Relaxed structures from a DFT study of atomic C adsorbed on Mo(321) precovered with 9.0 CO per nm²

They can include metastable forms and reference structures, such as a clean host or a free molecule. Learned potentials proposed many of the starting structures, and made any amorphous part.

A slab (C10Mo66O10), relaxed in rev-vdW-DF2 with the first 30 atoms held:
86
Lattice="9.9571 0 0 -1.9914 11.1768 0 0 0 25" pbc="T T F"
Mo 0 0 6
Mo 7.966 1.863 6
Mo 5.974 3.726 6
Mo 3.983 5.588 6
Mo 1.991 7.451 6
Mo 0 9.314 6
Mo 2.987 0.532 6.841
Mo 0.996 2.395 6.841
Mo 8.961 4.258 6.841
Mo 6.97 6.121 6.841
Mo 4.978 7.983 6.841
Mo 2.987 9.846 6.841
Mo 5.974 1.065 7.683
Mo 3.983 2.927 7.683
Mo 1.991 4.79 7.683
Mo 0 6.653 7.683
Mo 7.966 8.516 7.683
Mo 5.974 10.379 7.683
Mo 8.961 1.597 8.525
Mo 6.97 3.46 8.525
Mo 4.978 5.322 8.525
Mo 2.987 7.185 8.525
Mo 0.996 9.048 8.525
Mo -0.996 10.911 8.525
Mo 3.983 0.266 9.366
Mo 1.991 2.129 9.366
Mo 0 3.992 9.366
Mo 7.966 5.854 9.366
Mo 5.974 7.717 9.366
Mo 3.983 9.58 9.366
Mo 6.972 0.785 10.19
Mo 5.007 2.645 10.196
Mo 3.01 4.503 10.193
Mo 0.997 6.382 10.184
Mo -1.009 8.267 10.194
Mo 6.959 10.125 10.193
Mo 0.02 1.312 11.023
Mo 2.007 8.777 11.028
Mo 0.01 10.638 11.023
Mo 8.015 3.179 11.109
Mo 6.037 5.035 11.054
Mo 4.041 6.914 11.065
Mo 2.992 1.834 11.932
Mo 1.014 3.708 11.928
Mo -0.962 5.609 11.875
Mo 7.048 7.451 11.896
Mo 5 9.299 11.883
Mo 3.012 11.12 11.91
Mo 5.983 2.304 12.718
Mo 4.032 4.178 12.666
Mo 2.086 6.077 12.656
Mo 0.076 7.931 12.726
Mo 7.994 9.847 12.714
Mo 8.021 0.482 12.856
Mo 9.023 2.936 13.512
Mo 5 6.622 13.518
Mo 1.061 1.134 13.583
Mo 6.985 4.761 13.668
Mo 2.978 8.434 13.703
Mo 0.94 10.341 13.66
Mo 5.864 9.015 14.28
Mo 3.777 10.892 14.319
Mo 4.096 1.809 14.419
Mo -0.027 5.417 14.357
C 3.482 5.443 14.423
C 1.275 7.312 14.439
Mo 2.012 3.776 14.506
Mo 7.886 7.5 14.48
C -0.787 9.38 14.45
C 5.759 3.368 14.602
C 7.975 0.791 14.852
C 1.744 10.937 15.324
C 1.241 1.905 15.395
C 6.803 5.779 15.358
C 3.982 8.659 15.423
O 3.099 5.145 15.612
O 0.903 6.888 15.588
O -1.157 8.949 15.617
O 5.124 3.153 15.672
C -0.765 4.293 15.893
O 7.936 0.914 16.027
O 4.488 0.305 16.17
O 4.784 8.731 16.348
O 1.559 2.574 16.368
O 6.924 6.428 16.369
O 8.826 3.748 16.85

A slab (C10Mo66O10), relaxed in rev-vdW-DF2 with the first 30 atoms held:
86
Lattice="9.9571 0 0 -1.9914 11.1768 0 0 0 25" pbc="T T F"
Mo 0 0 6
Mo 7.966 1.863 6
Mo 5.974 3.726 6
Mo 3.983 5.588 6
Mo 1.991 7.451 6
Mo 0 9.314 6
Mo 2.987 0.532 6.841
Mo 0.996 2.395 6.841
Mo 8.961 4.258 6.841
Mo 6.97 6.121 6.841
Mo 4.978 7.983 6.841
Mo 2.987 9.846 6.841
Mo 5.974 1.065 7.683
Mo 3.983 2.927 7.683
Mo 1.991 4.79 7.683
Mo 0 6.653 7.683
Mo 7.966 8.516 7.683
Mo 5.974 10.379 7.683
Mo 8.961 1.597 8.525
Mo 6.97 3.46 8.525
Mo 4.978 5.322 8.525
Mo 2.987 7.185 8.525
Mo 0.996 9.048 8.525
Mo -0.996 10.911 8.525
Mo 3.983 0.266 9.366
Mo 1.991 2.129 9.366
Mo 0 3.992 9.366
Mo 7.966 5.854 9.366
Mo 5.974 7.717 9.366
Mo 3.983 9.58 9.366
Mo 6.977 0.785 10.184
Mo 4.987 2.662 10.193
Mo 2.982 4.51 10.23
Mo 0.996 6.374 10.198
Mo -0.981 8.249 10.213
Mo 6.975 10.101 10.177
Mo 0.023 1.342 11.014
Mo 6.002 5.043 11.025
Mo 0.013 10.637 11.035
Mo 8.005 3.189 11.087
Mo 4.03 6.887 11.056
Mo 2.027 8.774 11.08
Mo 3.002 1.833 11.928
Mo -0.983 5.575 11.874
Mo 7.023 7.441 11.888
Mo 4.97 9.3 11.893
Mo 2.994 11.175 11.886
Mo 1.004 3.724 11.957
Mo 8.053 0.483 12.678
Mo 5.975 2.3 12.669
Mo 4.011 4.175 12.729
Mo 0.041 7.881 12.721
Mo 8.027 9.861 12.676
Mo 2.028 6.149 12.759
Mo 4.991 6.658 13.541
Mo 2.968 8.482 13.489
Mo 1.071 1.181 13.564
Mo 8.908 2.763 13.635
Mo 6.905 4.78 13.628
Mo 0.994 10.277 13.652
Mo 5.819 9.039 14.301
Mo 3.95 11.004 14.315
Mo -0.124 5.314 14.368
C -0.713 9.261 14.406
C 5.565 3.422 14.495
C 3.372 5.649 14.451
Mo 7.885 7.476 14.461
Mo 3.908 1.773 14.563
Mo 2.012 3.837 14.559
C 7.454 1.166 14.731
C 1.708 1.749 15.312
C 1.929 10.782 15.296
C 6.979 5.662 15.395
O 8.033 1.986 15.47
O 5.132 3.115 15.637
O 3.124 5.192 15.638
O -1.181 8.934 15.582
C 0.657 6.633 15.694
C 4.544 8.722 15.847
O 4.632 0.216 16.149
C -0.404 4.295 16.104
O 2.403 2.341 16.199
O 7.061 6.367 16.374
O 1.143 7.292 16.509
O 3.912 8.492 16.801
O -0.516 3.82 17.153

A slab (C10Mo66O10), relaxed in rev-vdW-DF2 with the first 30 atoms held:
86
Lattice="9.9571 0 0 -1.9914 11.1768 0 0 0 25" pbc="T T F"
Mo 0 0 6
Mo 7.966 1.863 6
Mo 5.974 3.726 6
Mo 3.983 5.588 6
Mo 1.991 7.451 6
Mo 0 9.314 6
Mo 2.987 0.532 6.841
Mo 0.996 2.395 6.841
Mo 8.961 4.258 6.841
Mo 6.97 6.121 6.841
Mo 4.978 7.983 6.841
Mo 2.987 9.846 6.841
Mo 5.974 1.065 7.683
Mo 3.983 2.927 7.683
Mo 1.991 4.79 7.683
Mo 0 6.653 7.683
Mo 7.966 8.516 7.683
Mo 5.974 10.379 7.683
Mo 8.961 1.597 8.525
Mo 6.97 3.46 8.525
Mo 4.978 5.322 8.525
Mo 2.987 7.185 8.525
Mo 0.996 9.048 8.525
Mo -0.996 10.911 8.525
Mo 3.983 0.266 9.366
Mo 1.991 2.129 9.366
Mo 0 3.992 9.366
Mo 7.966 5.854 9.366
Mo 5.974 7.717 9.366
Mo 3.983 9.58 9.366
Mo 6.982 0.801 10.21
Mo 4.985 2.644 10.189
Mo 2.984 4.518 10.193
Mo 0.994 6.394 10.184
Mo -1.003 8.241 10.185
Mo 6.963 10.095 10.162
Mo 6.023 5.037 11.043
Mo 1.996 8.781 11.026
Mo 0.026 10.626 11.009
Mo 0.051 1.328 11.079
Mo 8.005 3.195 11.055
Mo 4.027 6.902 11.084
Mo 3.012 1.859 11.949
Mo 1.02 3.739 11.904
Mo -0.958 5.58 11.914
Mo 6.986 7.436 11.886
Mo 4.978 9.285 11.881
Mo 2.995 11.151 11.938
Mo 8.038 0.386 12.684
Mo 6.106 2.32 12.738
Mo 4.13 4.195 12.687
Mo 2.053 6.04 12.712
Mo 0.065 7.952 12.692
Mo 7.993 9.82 12.696
Mo 1.036 1.027 13.474
Mo 4.962 6.634 13.579
Mo 2.901 8.502 13.643
Mo 9.019 2.817 13.735
Mo 7.036 4.816 13.665
Mo 0.947 10.401 13.675
Mo 5.772 9.038 14.292
C 7.394 1.611 14.405
Mo 1.924 3.612 14.419
C 5.423 3.599 14.435
C 3.273 5.389 14.353
C 1.31 7.361 14.444
Mo 7.772 7.411 14.404
C -0.834 9.277 14.415
Mo 4.024 11.091 14.423
Mo 3.938 1.92 14.502
Mo -0.154 5.64 14.462
C 8.317 4.271 15.219
C 0.238 2.415 15.28
C 3.755 8.971 15.326
C 3.109 0.096 15.444
O 2.971 5.02 15.549
O 7.026 1.226 15.596
O 5.042 3.255 15.613
O 0.931 6.986 15.608
O -1.165 8.874 15.589
C 6.43 6.711 15.777
O 8.856 4.807 16.224
O 4.49 9.552 16.161
O 0.942 2.599 16.262
O 3.358 0.787 16.409
O 5.722 6.38 16.651

A slab (C10Mo66O10), relaxed in rev-vdW-DF2 with the first 30 atoms held:
86
Lattice="9.9571 0 0 -1.9914 11.1768 0 0 0 25" pbc="T T F"
Mo 0 0 6
Mo 7.966 1.863 6
Mo 5.974 3.726 6
Mo 3.983 5.588 6
Mo 1.991 7.451 6
Mo 0 9.314 6
Mo 2.987 0.532 6.841
Mo 0.996 2.395 6.841
Mo 8.961 4.258 6.841
Mo 6.97 6.121 6.841
Mo 4.978 7.983 6.841
Mo 2.987 9.846 6.841
Mo 5.974 1.065 7.683
Mo 3.983 2.927 7.683
Mo 1.991 4.79 7.683
Mo 0 6.653 7.683
Mo 7.966 8.516 7.683
Mo 5.974 10.379 7.683
Mo 8.961 1.597 8.525
Mo 6.97 3.46 8.525
Mo 4.978 5.322 8.525
Mo 2.987 7.185 8.525
Mo 0.996 9.048 8.525
Mo -0.996 10.911 8.525
Mo 3.983 0.266 9.366
Mo 1.991 2.129 9.366
Mo 0 3.992 9.366
Mo 7.966 5.854 9.366
Mo 5.974 7.717 9.366
Mo 3.983 9.58 9.366
Mo 6.969 0.784 10.189
Mo 5 2.66 10.199
Mo 3.009 4.488 10.205
Mo 0.997 6.381 10.192
Mo -1.001 8.264 10.19
Mo 6.955 10.123 10.192
Mo 0.011 1.322 11.009
Mo 6.02 5.039 11.047
Mo 0.006 10.64 11.029
Mo 8.004 3.182 11.111
Mo 4.037 6.896 11.058
Mo 2.032 8.771 11.073
Mo 2.998 1.812 11.936
Mo 1.001 3.706 11.932
Mo -0.975 5.603 11.883
Mo 7.04 7.437 11.89
Mo 5.008 9.297 11.871
Mo 3.01 11.153 11.91
Mo 5.977 2.3 12.703
Mo 3.996 4.16 12.741
Mo 2.067 6.064 12.66
Mo 0.036 7.933 12.697
Mo 8.005 9.857 12.693
Mo 8.04 0.501 12.853
Mo 9.006 2.947 13.498
Mo 4.971 6.631 13.546
Mo 1.071 1.143 13.576
Mo 2.917 8.456 13.56
Mo 6.977 4.76 13.674
Mo 0.928 10.321 13.656
Mo 5.776 8.984 14.283
Mo 3.829 10.849 14.289
Mo -0.007 5.453 14.366
C 1.298 7.277 14.389
C -0.806 9.338 14.424
Mo 2.07 3.739 14.457
Mo 7.869 7.484 14.475
Mo 3.945 1.736 14.586
C 5.793 3.252 14.595
C 3.611 5.465 14.574
C 8.021 0.861 14.847
C 1.724 1.713 15.322
C 1.854 10.747 15.325
C 6.977 5.675 15.421
O 0.943 6.934 15.572
O -1.178 8.932 15.602
O 5.268 2.982 15.7
O 3.08 5.166 15.673
C 4.465 8.54 15.773
C -0.335 4.172 15.909
O 8.015 1.054 16.011
O 4.619 0.144 16.149
O 2.439 2.31 16.185
O 7.133 6.373 16.395
O 3.83 8.271 16.72
O -0.503 3.555 16.881

A slab (C11Mo66O10), relaxed in rev-vdW-DF2 with the first 30 atoms held:
87
Lattice="9.9571 0 0 -1.9914 11.1768 0 0 0 25" pbc="T T F"
Mo 0 0 6
Mo 7.966 1.863 6
Mo 5.974 3.726 6
Mo 3.983 5.588 6
Mo 1.991 7.451 6
Mo 0 9.314 6
Mo 2.987 0.532 6.841
Mo 0.996 2.395 6.841
Mo 8.961 4.258 6.841
Mo 6.97 6.121 6.841
Mo 4.978 7.983 6.841
Mo 2.987 9.846 6.841
Mo 5.974 1.065 7.683
Mo 3.983 2.927 7.683
Mo 1.991 4.79 7.683
Mo 0 6.653 7.683
Mo 7.966 8.516 7.683
Mo 5.974 10.379 7.683
Mo 8.961 1.597 8.525
Mo 6.97 3.46 8.525
Mo 4.978 5.322 8.525
Mo 2.987 7.185 8.525
Mo 0.996 9.048 8.525
Mo -0.996 10.911 8.525
Mo 3.983 0.266 9.366
Mo 1.991 2.129 9.366
Mo 0 3.992 9.366
Mo 7.966 5.854 9.366
Mo 5.974 7.717 9.366
Mo 3.983 9.58 9.366
Mo 6.955 10.102 10.143
Mo 6.971 0.776 10.192
Mo 4.991 2.653 10.203
Mo 2.991 4.513 10.205
Mo 1.001 6.38 10.197
Mo -0.981 8.246 10.171
Mo 0.034 1.339 11.013
Mo 0.017 10.639 10.994
Mo 8.012 3.183 11.075
Mo 6.013 5.037 11.063
Mo 4.033 6.905 11.091
Mo 2.021 8.79 11.101
Mo 1.03 3.707 11.944
Mo -0.947 5.524 11.863
Mo 7.021 7.426 11.871
Mo 3.001 11.175 11.886
Mo 3.003 1.832 11.96
Mo 5.01 9.295 11.97
Mo 7.989 9.854 12.61
Mo 8.062 0.496 12.655
Mo 6.029 2.289 12.712
Mo 4.083 4.167 12.728
Mo 2.088 6.071 12.705
Mo -0.027 7.905 12.729
Mo 1.025 1.131 13.598
Mo 8.916 2.838 13.63
Mo 6.904 4.809 13.637
Mo 4.95 6.826 13.589
Mo 2.673 8.45 13.622
Mo 0.848 10.385 13.68
C 4.611 8.834 14.148
Mo 7.961 7.273 14.226
Mo 4.075 10.907 14.276
Mo 4.054 1.732 14.419
C 5.434 3.516 14.45
Mo -0.056 5.37 14.396
C 3.422 5.441 14.385
C -0.89 9.389 14.42
Mo 1.961 3.756 14.518
C 1.201 7.212 14.455
C 7.337 1.363 14.591
Mo 6.486 9.391 14.63
C 1.961 10.762 15.262
C 1.147 1.892 15.417
O 7.91 2.137 15.407
C 6.45 5.704 15.395
O -1.496 8.934 15.53
O 4.99 3.13 15.601
O 3.076 5.131 15.591
O 0.845 6.857 15.633
C 9.119 4.554 16.11
O 4.648 0.093 16.169
C 6.161 10.51 16.346
O 1.424 2.548 16.405
O 6.147 5.992 16.494
O 8.754 4.205 17.144
O 6.052 11.042 17.359

A slab (C11Mo66O10), relaxed in rev-vdW-DF2 with the first 30 atoms held:
87
Lattice="9.9571 0 0 -1.9914 11.1768 0 0 0 25" pbc="T T F"
Mo 0 0 6
Mo 7.966 1.863 6
Mo 5.974 3.726 6
Mo 3.983 5.588 6
Mo 1.991 7.451 6
Mo 0 9.314 6
Mo 2.987 0.532 6.841
Mo 0.996 2.395 6.841
Mo 8.961 4.258 6.841
Mo 6.97 6.121 6.841
Mo 4.978 7.983 6.841
Mo 2.987 9.846 6.841
Mo 5.974 1.065 7.683
Mo 3.983 2.927 7.683
Mo 1.991 4.79 7.683
Mo 0 6.653 7.683
Mo 7.966 8.516 7.683
Mo 5.974 10.379 7.683
Mo 8.961 1.597 8.525
Mo 6.97 3.46 8.525
Mo 4.978 5.322 8.525
Mo 2.987 7.185 8.525
Mo 0.996 9.048 8.525
Mo -0.996 10.911 8.525
Mo 3.983 0.266 9.366
Mo 1.991 2.129 9.366
Mo 0 3.992 9.366
Mo 7.966 5.854 9.366
Mo 5.974 7.717 9.366
Mo 3.983 9.58 9.366
Mo 6.955 10.11 10.142
Mo 6.962 0.779 10.187
Mo 4.991 2.657 10.202
Mo 2.998 4.499 10.219
Mo 1.005 6.378 10.203
Mo -0.986 8.249 10.173
Mo 0.023 1.344 11.005
Mo 0.018 10.642 11.003
Mo 7.997 3.185 11.077
Mo 6.002 5.04 11.054
Mo 4.036 6.905 11.094
Mo 2.026 8.789 11.098
Mo 4.988 0.006 11.901
Mo 1.012 3.703 11.947
Mo -0.947 5.522 11.862
Mo 7.032 7.437 11.859
Mo 3.006 1.816 11.951
Mo 5.021 9.305 11.962
Mo 8.052 0.516 12.648
Mo 8.001 9.868 12.617
Mo 5.991 2.304 12.716
Mo 2.071 6.062 12.694
Mo -0.018 7.906 12.72
Mo 4.039 4.168 12.754
Mo 1.043 1.157 13.572
Mo 8.912 2.855 13.622
Mo 6.932 4.798 13.632
Mo 4.974 6.804 13.587
Mo 2.698 8.413 13.614
Mo 0.865 10.347 13.697
C 4.629 8.843 14.147
Mo 7.96 7.249 14.217
Mo 4.047 10.902 14.275
Mo -0.023 5.387 14.412
C -0.891 9.333 14.4
C 5.595 3.403 14.533
Mo 2.071 3.753 14.461
C 3.553 5.548 14.496
C 1.208 7.228 14.454
C 7.41 1.277 14.617
Mo 3.91 1.722 14.586
Mo 6.5 9.386 14.633
C 1.713 1.711 15.316
C 1.984 10.722 15.276
O 7.996 2.052 15.414
C 6.647 5.57 15.478
O -1.486 8.898 15.526
O 3.093 5.194 15.625
O 0.838 6.868 15.635
O 5.141 3.075 15.661
O 4.718 0.08 16.145
C -0.286 4.213 16.061
O 2.432 2.283 16.193
C 6.221 10.458 16.391
O 6.442 5.821 16.604
O -0.397 3.694 17.088
O 6.107 10.96 17.417

A slab (C11Mo66O10), relaxed in rev-vdW-DF2 with the first 30 atoms held:
87
Lattice="9.9571 0 0 -1.9914 11.1768 0 0 0 25" pbc="T T F"
Mo 0 0 6
Mo 7.966 1.863 6
Mo 5.974 3.726 6
Mo 3.983 5.588 6
Mo 1.991 7.451 6
Mo 0 9.314 6
Mo 2.987 0.532 6.841
Mo 0.996 2.395 6.841
Mo 8.961 4.258 6.841
Mo 6.97 6.121 6.841
Mo 4.978 7.983 6.841
Mo 2.987 9.846 6.841
Mo 5.974 1.065 7.683
Mo 3.983 2.927 7.683
Mo 1.991 4.79 7.683
Mo 0 6.653 7.683
Mo 7.966 8.516 7.683
Mo 5.974 10.379 7.683
Mo 8.961 1.597 8.525
Mo 6.97 3.46 8.525
Mo 4.978 5.322 8.525
Mo 2.987 7.185 8.525
Mo 0.996 9.048 8.525
Mo -0.996 10.911 8.525
Mo 3.983 0.266 9.366
Mo 1.991 2.129 9.366
Mo 0 3.992 9.366
Mo 7.966 5.854 9.366
Mo 5.974 7.717 9.366
Mo 3.983 9.58 9.366
Mo 6.954 10.099 10.139
Mo 6.967 0.779 10.204
Mo 4.979 2.666 10.214
Mo 2.997 4.513 10.203
Mo 1.016 6.378 10.213
Mo -0.981 8.235 10.169
Mo 0.04 1.331 11.026
Mo 0.025 10.64 10.984
Mo 8.009 3.188 11.077
Mo 5.994 5.037 11.056
Mo 4.026 6.917 11.097
Mo 2.035 8.795 11.079
Mo -0.972 5.523 11.841
Mo 3.019 1.827 11.95
Mo 1.028 3.684 11.904
Mo 7.015 7.423 11.924
Mo 3.013 11.163 11.888
Mo 5.008 9.28 11.992
Mo 7.998 9.852 12.591
Mo 8.046 0.495 12.655
Mo 6.018 2.316 12.727
Mo 2.044 6.102 12.685
Mo -0.01 7.961 12.7
Mo 4.042 4.253 12.752
Mo 0.989 1.048 13.61
Mo 8.868 2.805 13.639
Mo 6.925 4.867 13.639
Mo 4.955 6.839 13.58
Mo 2.672 8.428 13.683
Mo 0.933 10.436 13.652
C 4.628 8.858 14.175
Mo 1.96 3.537 14.315
Mo 0.02 5.334 14.268
Mo 8.111 7.338 14.295
Mo 4.065 10.911 14.281
C 5.423 3.618 14.43
C -0.83 9.535 14.409
C 7.215 1.464 14.529
Mo 4.045 1.848 14.486
C 1.016 7.092 14.646
Mo 6.515 9.433 14.621
C 3.141 5.132 14.805
C 1.956 10.912 15.258
O 7.831 2.229 15.359
O 3.818 5.94 15.429
C 0.877 1.667 15.523
C 6.738 5.683 15.469
O 1.688 7.806 15.453
O -1.435 9.053 15.515
O 5.049 3.229 15.61
O 4.57 0.297 16.187
C -0.385 4.738 16.185
C 6.151 10.626 16.264
O 6.625 6.013 16.589
O 0.862 1.86 16.681
O 8.031 0.012 17.262
O -0.608 4.424 17.272

A slab (C11Mo66O10), relaxed in rev-vdW-DF2 with the first 30 atoms held:
87
Lattice="9.9571 0 0 -1.9914 11.1768 0 0 0 25" pbc="T T F"
Mo 0 0 6
Mo 7.966 1.863 6
Mo 5.974 3.726 6
Mo 3.983 5.588 6
Mo 1.991 7.451 6
Mo 0 9.314 6
Mo 2.987 0.532 6.841
Mo 0.996 2.395 6.841
Mo 8.961 4.258 6.841
Mo 6.97 6.121 6.841
Mo 4.978 7.983 6.841
Mo 2.987 9.846 6.841
Mo 5.974 1.065 7.683
Mo 3.983 2.927 7.683
Mo 1.991 4.79 7.683
Mo 0 6.653 7.683
Mo 7.966 8.516 7.683
Mo 5.974 10.379 7.683
Mo 8.961 1.597 8.525
Mo 6.97 3.46 8.525
Mo 4.978 5.322 8.525
Mo 2.987 7.185 8.525
Mo 0.996 9.048 8.525
Mo -0.996 10.911 8.525
Mo 3.983 0.266 9.366
Mo 1.991 2.129 9.366
Mo 0 3.992 9.366
Mo 7.966 5.854 9.366
Mo 5.974 7.717 9.366
Mo 3.983 9.58 9.366
Mo 6.953 10.106 10.139
Mo 6.972 0.783 10.179
Mo 4.977 2.663 10.218
Mo 2.997 4.503 10.211
Mo 1.012 6.381 10.209
Mo -0.976 8.239 10.177
Mo 6.004 5.036 11.043
Mo 0.031 10.636 10.975
Mo 0.051 1.343 11.062
Mo 7.998 3.183 11.06
Mo 4.026 6.904 11.116
Mo 2.035 8.784 11.094
Mo 1.02 3.7 11.899
Mo -0.959 5.525 11.867
Mo 7.014 7.42 11.882
Mo 3.015 11.174 11.878
Mo 2.997 1.83 11.976
Mo 5.024 9.306 11.958
Mo 8.041 0.519 12.647
Mo 8.002 9.863 12.596
Mo 5.997 2.304 12.695
Mo 1.998 6.017 12.74
Mo -0.037 7.94 12.704
Mo 4.078 4.241 12.829
Mo 1.012 1.087 13.514
Mo 5.053 6.87 13.532
Mo 8.909 2.845 13.62
Mo 6.975 4.787 13.639
Mo 2.689 8.394 13.623
Mo 0.895 10.384 13.657
C 4.617 8.833 14.15
Mo -0.055 5.42 14.284
Mo 8.014 7.32 14.262
Mo 4.076 10.892 14.276
C -0.866 9.471 14.413
Mo 4.071 1.73 14.482
Mo 1.785 3.456 14.549
C 5.526 3.497 14.503
C 7.397 1.291 14.628
C 3.471 5.082 14.557
C 1.326 7.212 14.573
Mo 6.497 9.393 14.624
C 2.01 10.745 15.237
O 7.971 2.089 15.414
C 6.94 5.483 15.525
O -1.458 8.995 15.523
O 5.139 3.084 15.651
O 3.207 5.095 15.741
O 0.758 6.842 15.65
C 2.034 1.871 15.816
C 0.417 3.795 16.004
O 4.704 0.106 16.132
C 6.141 10.443 16.376
O 1.857 1.17 16.748
O 6.862 5.777 16.657
O -0.204 3.876 16.989
O 6.005 10.94 17.403

A slab (C10Mo66O10), relaxed in rev-vdW-DF2 with the first 30 atoms held:
86
Lattice="9.9571 0 0 -1.9914 11.1768 0 0 0 25" pbc="T T F"
Mo 0 0 6
Mo 7.966 1.863 6
Mo 5.974 3.726 6
Mo 3.983 5.588 6
Mo 1.991 7.451 6
Mo 0 9.314 6
Mo 2.987 0.532 6.841
Mo 0.996 2.395 6.841
Mo 8.961 4.258 6.841
Mo 6.97 6.121 6.841
Mo 4.978 7.983 6.841
Mo 2.987 9.846 6.841
Mo 5.974 1.065 7.683
Mo 3.983 2.927 7.683
Mo 1.991 4.79 7.683
Mo 0 6.653 7.683
Mo 7.966 8.516 7.683
Mo 5.974 10.379 7.683
Mo 8.961 1.597 8.525
Mo 6.97 3.46 8.525
Mo 4.978 5.322 8.525
Mo 2.987 7.185 8.525
Mo 0.996 9.048 8.525
Mo -0.996 10.911 8.525
Mo 3.983 0.266 9.366
Mo 1.991 2.129 9.366
Mo 0 3.992 9.366
Mo 7.966 5.854 9.366
Mo 5.974 7.717 9.366
Mo 3.983 9.58 9.366
Mo 6.974 0.794 10.185
Mo 4.991 2.657 10.196
Mo 2.994 4.495 10.216
Mo 0.997 6.379 10.202
Mo -0.996 8.252 10.194
Mo 6.959 10.103 10.164
Mo 0.017 1.342 11.018
Mo 6.014 5.041 11.036
Mo 0.007 10.634 11.026
Mo 7.997 3.191 11.089
Mo 4.044 6.895 11.062
Mo 2.03 8.775 11.085
Mo 3 1.82 11.943
Mo 0.997 3.705 11.945
Mo -0.968 5.565 11.898
Mo 7.043 7.439 11.89
Mo 4.995 9.312 11.875
Mo 2.997 11.164 11.895
Mo 8.042 0.487 12.676
Mo 5.973 2.308 12.682
Mo 4.012 4.167 12.741
Mo 2.082 6.082 12.687
Mo 0.023 7.921 12.711
Mo 8.011 9.871 12.676
Mo 1.058 1.142 13.57
Mo 8.918 2.817 13.626
Mo 4.977 6.641 13.551
Mo 2.906 8.439 13.566
Mo 6.971 4.789 13.651
Mo 0.98 10.332 13.663
Mo 5.785 9.017 14.274
Mo 3.94 11 14.319
Mo 0.004 5.425 14.377
C 1.246 7.3 14.4
C -0.808 9.38 14.416
C 5.656 3.385 14.531
Mo 2.03 3.751 14.479
C 3.548 5.525 14.546
Mo 7.866 7.517 14.484
Mo 3.929 1.763 14.586
C 7.495 1.157 14.716
C 1.713 1.711 15.318
C 1.939 10.766 15.314
C 7.057 5.669 15.416
O 8.078 1.955 15.473
O 0.906 6.957 15.582
O -1.175 8.98 15.597
O 5.189 3.096 15.659
O 3.066 5.176 15.659
C 4.495 8.627 15.799
C -0.23 4.277 16.044
O 4.639 0.214 16.162
O 2.424 2.31 16.185
O 7.202 6.371 16.391
O 3.854 8.373 16.744
O -0.33 3.767 17.079
